Computed values

Crystal, Space group, Method, Formation enthalpy [eV atom⁻¹]
UCuGa, P63/mmc, r2SCAN meta-GGA, -0.2
orthorhombic YScS3, "Pnma, no. 62", HSE06 hybrid DFT, -2.2